{"formula": "bare ruthenium(0001) versus amorphous SiO2, OH coverage 4.1 nm⁻²", "case": "initial uptake of tricarbonyl(trimethylenemethane)ruthenium after the inhibitor aniline (100 Pa; a full layer wherever it stays), precursor at 10 Pa", "xc": "transition-state theory on r²SCAN+rVV10 (no better than guessing on published processes)", "remark": "this method missed its lab check on sticking probabilities; first steps on ideal surfaces, not a film's selectivity; one patch of a glass that a learned potential made; the limits are for a further step that takes 1 s or no time; the reference surface relaxed to a lower form; the slab has a lower form; this approach missed its lab check on selectivity; uptake on Ru(0001) may be too high", "lower bound on the base-10 logarithm of the uptake rate on Ru(0001) relative to SiO2 at 250 °C": 7.3, "lower bound on the base-10 logarithm of the uptake rate on Ru(0001) relative to SiO2 at 350 °C": 7.0, "log10(uptake rate on Ru(0001) / uptake rate on SiO2) at 250 °C, upper limit": 8.8, "log10(uptake rate on Ru(0001) / uptake rate on SiO2) at 350 °C, upper limit": 10.3}